Crystal, System, Theory, Remark, Result
low-density non-crystalline InGaZnO4 (mass density 5.53 g/cm³), "Ga atom (bonded to 4 O; 3.67 Å from the defect) at an O vacancy (charge 0; the missing O was bonded to 1 In, 2 Ga and 1 Zn; nearest metals Zn at 1.5 Å, Ga at 1.7 Å, Ga at 2.3 Å, In at 2.4 Å and Ga at 3.7 Å)", r2SCAN meta-GGA, such values missed their lab check; a learned potential made the glass, NQCC C_Q for Ga-71 -19.1 MHz; quadrupole asymmetry parameter η 0.87
amorphous SiO2 with a surface OH density of 4.1 nm⁻², "I atom (in H2ISi; bonded to Si; accepting an H bond from O) of the adsorbed product of the step O-H* + SiH2I2 → O-SiH2I* + HI, coverage 0.69 per nm²", r2SCAN on r2SCAN+rVV10 geometries, "one small patch, and a learned potential made the glass; the surface is metastable, as it has a lower form; the product may have lower forms", "I Bader charge (ground state) -0.57 e; q_Bader(I) with the core hole (hole charge included) 0.14 e; ΔN_Bader of the adsorbate (core-hole state minus ground state, overestimates charge transfer) 0.13"
OH-terminated amorphous HfO2 (6.7 OH nm⁻²), "reaction O-H* + BCl3 → O-BCl2* + HCl, 1.19 nm² cell", optB88-vdW//r2SCAN+rVV10, not checked against measurements; one patch of a glass that a learned potential made, "reaction energy to the fully separated products, referenced to the separated reactants -1.02 eV"
bare Ru(0001), "H2O adsorbed on a full inhibitor layer of methoxytrimethylsilane (bound by SiMe3(OMe) → SiC4H11O* + ½ H2; 2.5 per nm²), 1.57 nm² cell", RPBE//r2SCAN+rVV10, r2SCAN+rVV10 missed its lab check on layers' densities and losses; includes a rearrangement of the surface; some of the layer's molecules broke further as it was packed, "adsorption energy for molecular (undissociated) adsorption, negative if favorable 0.20 eV"
silicon-I, "Ga–S defect pair (GaSi–SSi), charge +1, atom: Ga with 3 Si at 2.37 Å and 1 S at 2.64 Å, part of the defect", HSE06 ΔSCF on r2SCAN geometries, "such values missed their lab check, which had only other elements; one k-point can split like atoms by about 0.3 eV", Ga 2p core-level binding energy shift relative to substitutional Ga on the Si site in charge state -1 1.43 eV